DFT-r2SCAN gives B on Si's site next to F on O's site in alpha-quartz SiO2 [P3221] (charge 0, C1 symmetry, local vibrational mode: the 4th highest of 5, mainly a stretch of Si-F, in a phonon gap) a proportion of the vibrational mode's kinetic energy localised on the fluorine of the defect of 0.48, a kinetic energy distribution (KED) fraction for one silicon atom 1.58 Å from the defect's fluorine of 0.44 and a vibration angle of the defect's F atom with respect to the c-axis of 70 degrees. DFT-r2SCAN gives the (Li_{i} + O_{i}) complex in elemental silicon-I (charge +1, Cs symmetry, local vibrational mode: the 3rd highest of 4, mainly a stretch of O-Li) a proportion of the vibrational mode's kinetic energy localised on the lithium of the defect of 0.61, a proportion of the vibrational mode's kinetic energy localised on the oxygen of the defect of 0.22, a kinetic energy distribution (KED) fraction for one silicon atom 2.49 Å from the defect's lithium of 0.03, a kinetic energy distribution (KED) fraction for one silicon atom 2.50 Å from the defect's lithium of 0.03, a squared amplitude of the normalised mass-weighted eigenvector on a Si atom 1.65 Å from the defect O, larger of 2 such values of 0.03 and a fraction of the mode's kinetic energy on a Si atom 1.65 Å from the defect's O atom (smaller fraction of 2 such atoms) of 0.02. DFT-r2SCAN gives P on Si's site next to interstitial C in 4H-SiC [P63mc] (4H polytype, charge -1, C1 but nearly Cs symmetry, local vibrational mode: the highest of 3, an asymmetric C-C-P stretch) a proportion of the vibrational mode's kinetic energy localised on the carbon of the defect of 0.67, an E_kin(atom)/E_kin(mode) for one C at 1.45 Å from the defect C of 0.27, a proportion of the vibrational mode's kinetic energy localised on the phosphorus of the defect of 0.05 and a vibration angle of the defect's C atom with respect to the c-axis of 66 degrees. DFT-r2SCAN gives the (Li_{Ga} + Si_{Ga}) complex in hexagonal gallium mononitride (charge -1, Cs symmetry, local vibrational mode: the 5th highest of 5 found about its light atoms, in a phonon gap) (remark: further local modes may be missing) a proportion of the vibrational mode's kinetic energy localised on the silicon of the defect of 0.39, a fraction of the mode's kinetic energy on an N atom 1.80 Å from the defect's Si (larger fraction of 2 such atoms) of 0.10, a fractional contribution to the mode's kinetic energy from the smaller contributor of 2 nitrogen atoms 1.80 Å from the defect's silicon of 0.08, a normalized kinetic energy distribution (KED) weight in the mode for a neighboring N atom 1.79 Å away from the defect's Si of 0.07, a squared amplitude of the normalized mass-weighted eigenvector on a Li atom close to the defect of 0.03 and a vibration angle of the defect's Si atom with respect to the c-axis of 88 degrees. DFT-r2SCAN gives C on Si's site next to C on Si's site in β-Si3N4 [P63/m] (charge -4, C1 but nearly Cs symmetry, local vibrational mode: the 5th highest of 5 found about its light atoms, in a phonon gap) (remark: the structure may be metastable in r2SCAN; further local modes may be missing; may lie within the host's longitudinal optical band) a fraction of the mode's kinetic energy on an N atom 1.43 Å from the defect's C (larger fraction of 2 such atoms) of 0.21, a fractional contribution to the mode's kinetic energy from the smaller contributor of 2 nitrogen atoms 1.43 Å from the defect's carbon of 0.17, a mode localization (kinetic energy fraction) on the defect's C atom closest to N of 0.11, a KE(C)/KE(mode) for the defect C nearest C of 0.10, a mode kinetic energy fraction on the top contributor of 3 nearby Si atoms of 0.09 and a mode kinetic energy fraction on the 2nd-largest contributor of 3 nearby Si atoms of 0.08. DFT-r2SCAN predicts that the (F_{O} + H_{i}) complex in ferroelectric orthorhombic hafnium(IV) oxide (charge 0, at a 3-fold site of O, C1 symmetry, local vibrational mode: the 2nd highest of 3) has a proportion of the vibrational mode's kinetic energy localised on the hydrogen of the defect of 0.95.